DFT results

Crystal & System & Functional & Remark & per-cell infrared absorption intensity for light polarized normal to the surface [km/mol] \\
\hline
dimerized Ge(100)-(2×1) slab with one Ge–OH and one Ge–H bond per dimer (all Ge–OH on the same side of the row) & band of the torsion of OH bonded to Ge (the higher in wavenumber of 2 such; one mode per cell) at the reacting site after the step O-H* + SiMe3(NMe2) → O-SiMe3* + HNMe2, 1.3 nm² supercell & rev-vdW-DF2 & not checked against measurements; the product may have lower forms & 0.9 \\